Calculated properties

1. ThBeGe (P6₃/mmc): r2SCAN meta-GGA magnetic moment 0.00 μ_B/atom
2. Tm₄Pt₁₇Al₃ (P4/mmm): r2SCAN meta-GGA (remark: 4f moments left out) magnetic moment 0.00 μ_B/atom
3. Mg₂Mn₃Se₃S₂ (I4/mmm): r2SCAN meta-GGA magnetic moment 0.00 μ_B/atom
4. DyRhBi (P6̄2m): DFT (PBEsol) (remark: 4f moments left out) magnetic moment 0.00 μ_B/atom
5. PbScBr₄F (C2/m): r²SCAN+rVV10 magnetic moment 0.00 μ_B/atom
6. Na₃BN₂ (C2/m): r²SCAN+rVV10 magnetic moment 0.00 μ_B/atom
7. RhNbTe2 (Cmce): r²SCAN+rVV10 magnetic moment 0.00 μ_B/atom
8. AgSeS (Pmn2₁): r2SCAN meta-GGA magnetic moment 0.00 μ_B/atom
9. Sb₂TeSe₂ (P3m1): rev-vdW-DF2 magnetic moment 0.00 μ_B/atom
10. LaCuGe2 (Cmcm): r2SCAN meta-GGA magnetic moment 0.00 μ_B/atom
11. K₆PdTe₂ (P6̄): r²SCAN+rVV10 magnetic moment 0.00 μ_B/atom
12. Cs₅(N₃)Cl₄ (P4/mmm): r²SCAN+rVV10 magnetic moment 0.00 μ_B/atom